DFT results

DFT-r2SCAN gives La2Ni2Au (#65) (biaxial ε_∥ = -0.8%, (001) plane) a longest distance from Au to its first shell of neighbours of 2.740 Å and a strain normal to the (001) plane of 0.887 %.

DFT-r2SCAN gives TiAu4 (#62) (biaxial ε_∥ = +0.75%, (001) plane) a longest distance from Au to its first shell of neighbours of 3.003 Å and a strain normal to the (001) plane of -0.637 %.

DFT-r2SCAN predicts that ZrAu3 (#59) (biaxial ε_∥ = +3%, (010) plane) has a longest distance from Au to its first shell of neighbours of 3.060 Å and a strain normal to the (010) plane of -3.427 %.

DFT-r2SCAN predicts that PdCu3Au (#8) (at a pressure of 8 GPa) has a longest distance from Au to its first shell of neighbours of 2.716 Å and a change in volume of -4.290 %.

DFT-PBEsol predicts that AuAg4CuSn4 (#6) (biaxial ε_∥ = +2%, (001) plane) has a longest distance from Au to its first shell of neighbours of 3.201 Å and a strain normal to the (001) plane of -2.638 %.

DFT-r2SCAN gives NiAuIn (#74) (+1.6% [010] uniaxial strain) a longest distance from Au to its first shell of neighbours of 3.376 Å and a mean transverse strain of -0.539 %.

DFT-r2SCAN predicts that Ta4Au (#69) (biaxial ε_∥ = +0.8%, (001) plane) has a longest distance from Au to its first shell of neighbours of 3.474 Å and a strain normal to the (001) plane of -0.858 %.

DFT-PBEsol predicts that CrAu2 (#62) (at a pressure of 12 GPa) has a longest distance from Au to its first shell of neighbours of 2.822 Å and a change in volume of -6.538 %.

DFT-r2SCAN gives Ni3AuSn2Sb (#8) (biaxial ε_∥ = +3%, (001) plane) a longest distance from Au to its first shell of neighbours of 2.860 Å and a strain normal to the (001) plane of -2.521 %.

DFT-r2SCAN gives RhAuCu4 (Pmmm) (+1.5% biaxial strain in the (001) plane) a longest distance from Au to its first shell of neighbours of 2.804 Å and a strain normal to the (001) plane of -1.991 %.

DFT-r2SCAN predicts that Mg8Cu5AuGe2 (C2/m) (at 8 GPa) has a longest distance from Au to its first shell of neighbours of 2.697 Å and a change in volume of -8.474 %.